{"compound": "Ta4NbW", "space_group": "P4/mmm", "method": "TM", "D(E) averaged from about 0.2 eV below to about 0.2 eV above EF [states/eV per atom]": 1.130}
{"compound": "Ir8Ru (1 1 0) surface", "space_group": "#139", "system": "film thickness 11.5 Å", "method": "HISS", "computed E_gap [eV]": 0.00}
{"compound": "Sb4Se4TeS", "space_group": "#12", "method": "PET-MAD-S 1.6+D3(BJ) (machine-learned potential)", "formation energy per atom [eV/atom]": -0.24}
{"compound": "Ga7P3As3Sb", "space_group": "R3m", "system": "Al substituting for Ga (site 5 of 7), 1 in 21", "method": "DFT (LDA)", "remark": "doubtful: it includes the strain energy of another functional's geometry", "substitution energy [eV]": -0.39}
{"compound": "Ni2Mo", "system": "(001) film, ~11 Å thick", "method": "SG4", "D(E) averaged from about 0.2 eV below to about 0.2 eV above EF [states/eV per atom]": 1.046}
{"compound": "Ni2Ca3O6", "space_group": "#139", "method": "BEEF-vdW", "D(E) averaged from about 0.4 eV below to about 0.4 eV above EF [states/eV per atom]": 0.364, "electron spin polarization in an energy window around EF [%]": 26.84, "highest spin moment of any atom [μ_B]": 0.628}
{"compound": "Ni9PdCo3Fe3", "space_group": "#6", "system": "neutral Ni vacancy (site 4 of 9), calculated in a cell of 32 atoms", "method": "DFT (r2SCAN)", "D(E) averaged from about 0.4 eV below to about 0.4 eV above EF [states/eV per atom]": 0.788, "electron spin polarization in an energy window around EF [%]": -65.92, "total spin moment per cell [μ_B]": 41.66, "highest spin moment of any atom [μ_B]": 3.145}
{"compound": "anticotunnite lithium oxide", "system": "P-on-O substitution, with 12.5% phosphorus", "method": "PBEsol+D3", "total spin moment per cell [μ_B]": 1, "highest spin moment of any atom [μ_B]": 0.529}